{"formula": "splitting of adsorbed H2 into 2 adsorbed hydrogen atoms on the ruthenium (10-15) surface carrying 2.4 cyclopentadienyl groups per square nanometer", "case": "simulation cell of 1.69 nm² in the surface plane", "xc": "RPBE//rev-vdW-DF2", "remark": "not checked against measurements; the search may have missed a lower arrangement of the layer", "ΔE_rxn (species adsorbed separately) [eV]": -0.57}